V4Mn5Zn [P4/mmm] / r²SCAN / partial DOS of V 3d states at EF per eV and V atom 0.55 / partial DOS of Mn 3d states at EF per eV and Mn atom 0.22 / partial DOS of Zn 3d states at EF per eV and Zn atom 0.004
Sc2Ge [Pnma] / r²SCAN / partial DOS of Sc 3d states at EF per eV and Sc atom 0.55 / partial DOS of Ge 4s states at EF per eV and Ge atom 0.004 / partial DOS of Ge 4p states at EF per eV and Ge atom 0.064
Pd7Au3In [P1] / r²SCAN / partial DOS of Pd 4d states at EF per eV and Pd atom 0.46 / partial DOS of Au 5d states at EF per eV and Au atom 0.12 / partial DOS of In 5s states at EF per eV and In atom 0.082 / partial DOS of In 5p states at EF per eV and In atom 0.22
Co2Ge [P4/nmm] / r²SCAN / partial DOS of Co 3d states at EF per eV and Co atom 0.85 / partial DOS of Ge 4s states at EF per eV and Ge atom 0.042 / partial DOS of Ge 4p states at EF per eV and Ge atom 0.27
YHfGe4 [Amm2] / r²SCAN / partial DOS of Y 4d states at EF per eV and Y atom 0.38 / partial DOS of Hf 5d states at EF per eV and Hf atom 0.34 / partial DOS of Ge 4s states at EF per eV and Ge atom 0.015 / partial DOS of Ge 4p states at EF per eV and Ge atom 0.17
La3Ni2Rh4 [P-1] / r²SCAN / partial DOS of La 5d states at EF per eV and La atom 0.37 / partial DOS of La 4f states at EF per eV and La atom 0.052 / partial DOS of Ni 3d states at EF per eV and Ni atom 0.70 / partial DOS of Rh 4d states at EF per eV and Rh atom 0.50
Ti6FeSi2 [P-62m] / r²SCAN / partial DOS of Ti 3d states at EF per eV and Ti atom 0.87 / partial DOS of Fe 3d states at EF per eV and Fe atom 0.75 / partial DOS of Si 3p states at EF per eV and Si atom 0.14
Ag9ZnIn2 [P4/mmm] / r²SCAN / partial DOS of Ag 4d states at EF per eV and Ag atom 0.037 / partial DOS of Zn 3d states at EF per eV and Zn atom 0.004 / partial DOS of In 5s states at EF per eV and In atom 0.091 / partial DOS of In 5p states at EF per eV and In atom 0.52
PrV2Al20 [Fd-3m] / r²SCAN / partial DOS of Pr 5d states at EF per eV and Pr atom 0.50 / partial DOS of V 3d states at EF per eV and V atom 0.75 / partial DOS of Al 3p states at EF per eV and Al atom 0.19
Ba2MgAu6Si [R-3m] / r²SCAN / partial DOS of Ba 5d states at EF per eV and Ba atom 0.63 / partial DOS of Au 5d states at EF per eV and Au atom 0.064 / partial DOS of Si 3p states at EF per eV and Si atom 0.40
BaCa2IrO5 [Immm] / r²SCAN / partial DOS of Ba 5d states at EF per eV and Ba atom 0.035 / partial DOS of Ca 3d states at EF per eV and Ca atom 0.019 / partial DOS of Ir 5d states at EF per eV and Ir atom 1.08 / partial DOS of O 2p states at EF per eV and O atom 0.13
LiGdPt4 [F-43m] / r²SCAN / partial DOS of Gd 5d states at EF per eV and Gd atom 0.75 / partial DOS of Gd 4f states at EF per eV and Gd atom 0.034 / partial DOS of Pt 5d states at EF per eV and Pt atom 0.62
HfTaMn2Ir2Al2 [P-4m2] / r²SCAN / partial DOS of Hf 5d states at EF per eV and Hf atom 0.42 / partial DOS of Ta 5d states at EF per eV and Ta atom 0.44 / partial DOS of Mn 3d states at EF per eV and Mn atom 1.01 / partial DOS of Ir 5d states at EF per eV and Ir atom 0.26 / partial DOS of Al 3p states at EF per eV and Al atom 0.11
Sc6Al2CO [Fm-3m] / r²SCAN / partial DOS of Sc 3d states at EF per eV and Sc atom 0.76 / partial DOS of Al 3p states at EF per eV and Al atom 0.012 / partial DOS of C 2p states at EF per eV and C atom 0.023 / partial DOS of O 2p states at EF per eV and O atom 0.018
Sc2Ru3Zn [R-3m] / r²SCAN / partial DOS of Sc 3d states at EF per eV and Sc atom 0.51 / partial DOS of Ru 4d states at EF per eV and Ru atom 0.68 / partial DOS of Zn 3d states at EF per eV and Zn atom 0.024
Ba3Ru2O7 [I4/mmm] / r²SCAN / partial DOS of Ba 5d states at EF per eV and Ba atom 0.021 / partial DOS of Ru 4d states at EF per eV and Ru atom 0.67 / partial DOS of O 2p states at EF per eV and O atom 0.080
Ca2AgAu3Al4 [P-4m2] / r²SCAN / partial DOS of Ca 3d states at EF per eV and Ca atom 0.47 / partial DOS of Ag 4d states at EF per eV and Ag atom 0.066 / partial DOS of Au 5d states at EF per eV and Au atom 0.093 / partial DOS of Al 3p states at EF per eV and Al atom 0.55
La3Mg7Sn4 [C2/m] / r²SCAN / partial DOS of La 5d states at EF per eV and La atom 0.81 / partial DOS of La 4f states at EF per eV and La atom 0.060 / partial DOS of Sn 5s states at EF per eV and Sn atom 0.014 / partial DOS of Sn 5p states at EF per eV and Sn atom 0.095
Y2ZnIn3 [Fmmm] / r²SCAN / partial DOS of Y 4d states at EF per eV and Y atom 0.82 / partial DOS of Zn 3d states at EF per eV and Zn atom 0.011 / partial DOS of In 5s states at EF per eV and In atom 0.015 / partial DOS of In 5p states at EF per eV and In atom 0.23
Sc2ZrPd5 [Pbam] / r²SCAN / partial DOS of Sc 3d states at EF per eV and Sc atom 0.59 / partial DOS of Zr 4d states at EF per eV and Zr atom 1.02 / partial DOS of Pd 4d states at EF per eV and Pd atom 0.16
LaAu2Bi [P63/mmc] / r2SCAN+rVV10 / partial DOS of La 5d states at EF per eV and La atom 0.38 / partial DOS of La 4f states at EF per eV and La atom 0.050 / partial DOS of Au 5d states at EF per eV and Au atom 0.044 / partial DOS of Bi 6s states at EF per eV and Bi atom 0.029 / partial DOS of Bi 6p states at EF per eV and Bi atom 0.23
YScCu2Si2 [P-3m1] / r²SCAN / partial DOS of Y 4d states at EF per eV and Y atom 0.61 / partial DOS of Sc 3d states at EF per eV and Sc atom 0.68 / partial DOS of Cu 3d states at EF per eV and Cu atom 0.094 / partial DOS of Si 3p states at EF per eV and Si atom 0.17
TiTaFeRu [P4mm] / r²SCAN / partial DOS of Ti 3d states at EF per eV and Ti atom 0.51 / partial DOS of Ta 5d states at EF per eV and Ta atom 0.55 / partial DOS of Fe 3d states at EF per eV and Fe atom 0.54 / partial DOS of Ru 4d states at EF per eV and Ru atom 0.23
NbFeRu2 [Fm-3m] / r²SCAN / partial DOS of Nb 4d states at EF per eV and Nb atom 0.27 / partial DOS of Fe 3d states at EF per eV and Fe atom 0.25 / partial DOS of Ru 4d states at EF per eV and Ru atom 0.20